Calculated properties

Formula & Space group & Case & Theory & Remark & Result \\
\hline
the gas-phase protolysis RuCl4 + HN(CH3)2 → Ru(N(CH3)2)Cl3 + HCl & - & - & CCSD(T)//ωB97X-D3(BJ) & the same calculation in ωB97M-V missed its lab check on activation energies; a ground state's spin is unsure; its basis overbinds saddles with such heavy atoms, so the barrier is probably too low & activation enthalpy at 298 K relative to the separated reactants on the singlet surface -1.4 kJ mol⁻¹ \\
OH⁻-mediated Si–N bond breaking in the SiF$_3$-N(SiH$_3$)$_2$ cluster model of silicon nitride in water & - & no further explicit waters, etchant at 1 mol/L, associative path & LC-ωPBE-D3(BJ)/SMD//B3LYP-D4 & this method missed its lab check; with so few waters the barrier may be far off; ωB97M-V's Si-N barriers are far below those from measured etch rates & largest free energy barrier at 25 °C measured from the reactants or any preceding minimum 106.7 kJ mol⁻¹; log10 of the reaction rate per bond in 1/s from the Eyring equation at 25 °C with 1 M etchant -5.9 \\
(0001)-oriented beta-Si$_3$N$_4$ with surface concentrations of 6.0 NH$_2$/nm2 and 6.0 NH/nm2 & - & reaction Al-N-H* + TaCl5 → Al-N-TaCl4* + HCl (next cycle's ligand exchange; following N-H* + AlMe3 → N-AlMe2* + CH4 and then N-AlMe2* + NH3 → N-AlMe(NH2)* + CH4 and then N-AlMe(NH2)* + NH3 → N-Al(NH2)2* + CH4; the grafted Al is bonded to one N and two NH2 of the surface), 1.50 nm² cell & rev-vdW-DF2//r2SCAN+rVV10 & r2SCAN+rVV10 missed its lab check on barriers; a higher saddle may lie on the way & energy of the activated complex with the isolated reactants taken as zero -1.37 eV; ΔE‡_rev (from an intermediate) 0.23 eV \\
calcium oxide (CaO) & Fm-3m & in shear on (111) along [11-2], other stresses relaxed & DFT-r2SCAN & - & ε$_⊥$ (normal to the slip plane) at shear strain γ = 1.4% 0.0 %; ε$_⊥$ (normal to the slip plane) at shear strain γ = 3.5% 0.1 %; ε$_⊥$ (normal to the slip plane) at shear strain γ = 7% 0.5 %; ε$_⊥$ (normal to the slip plane) at shear strain γ = 10.5% 1.1 %; ε$_⊥$ (normal to the slip plane) at shear strain γ = 14% 1.8 %; ε$_⊥$ (normal to the slip plane) at shear strain γ = 17.5% 2.8 % \\
the gas-phase abstraction RhH(PF3)4 + O → Rh(PF3)4 + OH & - & - & PW6B95-D3(BJ)//ωB97X-D3(BJ) & the same calculation in ωB97M-V missed its lab check on transition metals' reaction enthalpies & enthalpy change of the reaction at 298 K -116.9 kJ mol⁻¹ \\
acid–base equilibrium [Hf(C$_6$H$_6$O$_7$)(H$_2$O)$_5$]²⁺ ⇌ H⁺ + [Hf(C$_6$H$_5$O$_7$)(H$_2$O)$_5$]⁺ in aqueous medium & - & ligand, in any protonation state: citrate & ωB97M-V/SMD//B3LYP-D4 with no outer waters and a literature proton hydration energy & this method missed its lab check; the method's mean absolute error on like measurements is 4.1 log units & pKa (25 °C) -4.1; standard Gibbs free energy of reaction at 25 °C -23.2 kJ mol⁻¹ \\
Rh(Cr) Σ11 (113)/[1-10] symmetric tilt grain boundary, fcc Rh host with Cr at the boundary & - & one solute atom per 0.84 nm² & DFT-r2SCAN & this method missed its lab check & energy change on moving the solute from a substitutional site in bulk Rh to the most stable segregation site -0.02 eV \\
monoclinic hafnium oxide & - & complex formed by substitutional Ca on the Hf site and substitutional Ta on the Hf site, charge -2, spin 1/2, about C1 symmetry, nucleus: Hf with 7 O at 2.05 to 2.24 Å, 3.41 Å from the atom with the most spin & DFT-HSE06 & - & integrated spin magnetization in the atom's Voronoi volume 0.008 electrons; s-projected spin magnetization within the atom's PAW sphere 0.001 electrons; integrated d spin density inside the atomic PAW sphere 0.007 electrons \\
3C-silicon carbide & F-43m & complex formed by antisite C on the Si sublattice and H in an interstitial position, 3C polytype, charge 0, spin 1/2, about C3v symmetry, nucleus: Si with 4 C at 1.88 to 1.90 Å, 2.63 Å from the atom with the most spin, mean of 3 alike & DFT-HSE06 & the isotropic part lacks core polarization & ²⁹Si isotropic hyperfine coupling constant -46.9 MHz; anisotropic ²⁹Si hyperfine constant b (A∥ = a + 2b) -2.93 MHz \\
pristine GaN(10-10) & - & ordered monolayer of the alcohol C8H18O (R-OH → RO* + H*, R = octyl, H* on a surface anion), 3.04 molecules per nm², 1 per cell & rev-vdW-DF2 & this kind of calculation missed its lab check; such tilts were far too large & off-normal tilt of the molecular chains 57 ° \\
diamond cubic Si & Fd-3m & Au on Si's site next to interstitial Na, net spin 0 μB at charge 0 and 1 μB at charge -1, in a metastable form at charge 0 & DFT-r2SCAN & the spin is unsure; this method missed its lab check & acceptor ionization energy (0/1-) 0.54 eV; E$_{CBM}$ - E(0/1-) 0.23 eV \\
rutile tin dioxide & - & complex formed by substitutional F on the O site and substitutional Zn on the Sn site, in its lowest form at each charge & HSEsol & not checked against measurements & lowest principal value of the force dipole tensor at defect charge q = -1, Fermi level at the top of the valence band (positive when it dilates the crystal) -0.7 eV; elastic dipole P$_{mid}$ (intermediate eigenvalue, positive for outward expansion of the crystal), charge -1, E$_F$ = VBM 0.6 eV; largest eigenvalue of the defect force-dipole tensor at charge -1, with the Fermi level at the valence band edge (positive when the defect expands the lattice) 5.1 eV \\